Calculated properties

Formula; Symmetry; Case; Theory; Result
chalcopyrite CuAlSe2; -; temperature: 300, grain: 1; Boltzmann equation in r2SCAN; "mean lattice thermal conductivity at 300 K by the Boltzmann equation in r2SCAN 5.76 W/(m K); lattice thermal conductivity in its worst direction at 300 K by the Boltzmann equation in r2SCAN 5.58 W/(m K); ratio of the best direction's lattice thermal conductivity to the worst's at 300 K by the Boltzmann equation in r2SCAN 1.10; mean width of the phonons, as a share of their frequency, at 300 K by the Boltzmann equation in r2SCAN 1.75 %; share of the lattice thermal conductivity that is tunnelling between modes at 300 K by the Boltzmann equation in r2SCAN 1.95 %; mean lattice thermal conductivity in grains of 1 nm at 300 K by the Boltzmann equation in r2SCAN 0.373 W/(m K)"
AlAsO3; Pnma; temperature: 300; Boltzmann equation in r2SCAN+rVV10; "mean lattice thermal conductivity at 300 K by the Boltzmann equation in r2SCAN 6.68 W/(m K); lattice thermal conductivity in r2SCAN with dispersion forces at 300 K in the worst direction 6.27 W/(m K); ratio of the lattice thermal conductivity in r2SCAN with dispersion forces at 300 K in the best direction to that in the worst 1.11; mean width of the phonons, as a share of their frequency, in r2SCAN with dispersion forces at 300 K 2.5 %; share of the lattice thermal conductivity that is tunnelling between modes at 300 K by the Boltzmann equation in r2SCAN 9.31 %"